DFT results

ordered In0.75Al0.25N (Pm) / SevenNet-0 (machine-learned potential) / mean atomic volume: 15 Å³ per atom
SrF2, (111) film, about 10 Å thick / HSE06 / ionization energy: 9.3 eV
Ni2Pd3PtSi3 (Amm2), (010) facet, 21.1 Å slab / r²SCAN / electron work function: 4.7 eV
PtHfGe2 (Pmn2_1), (100) facet, 7.7 Å slab / GGA-PBE / surface energy: 1.3 J/m^2